HSE06 hybrid DFT gives rhombohedral Na2InRhCl6 (R3) (using the Na2LiRhCl6 cell parameters) a mean distance to the nearest neighbour of 2.574 Å and a mean distance from the In site to its 6 nearest neighbours of 2.525 Å.